DFT results

W(CO)<sub>6</sub> on fluorinated anatase-phase TiO<sub>2</sub>(101) with terminal and bridging F densities of 5.2 and 5.2 nm⁻² (coverage 0.86 per nm², intact) was studied in r2SCAN+rVV10 (remark: the gap nearly closes, so it's sensitive to the cell and method), where its closest nonbonded contact between adsorbate O and surface Ti equals 3.67 Å.